{"compound": "Co3PdSc4", "space_group": "P4/mmm", "method": "r2SCAN", "shear modulus [GPa]": 61.5, "Young's modulus E [GPa]": 154, "Poisson ratio": 0.25, "density [g/cc]": 5.92, "bulk modulus [GPa]": 104, "A^U": 0.01}
{"compound": "Ir2Se2Y7", "space_group": "Imm2", "method": "r2SCAN", "shear modulus [GPa]": 35.4, "Young's modulus E [GPa]": 91.3, "Poisson ratio": 0.29, "density [g/cc]": 7.00, "bulk modulus [GPa]": 71.1, "A^U": 0.34}